Simulation summary

We ran HISS on cubic Ca₂Si and found that its calculated smallest direct gap is 1.280 eV. Experiment gives Ca2Si (Pnma) a band gap of 0.9 eV (298 K).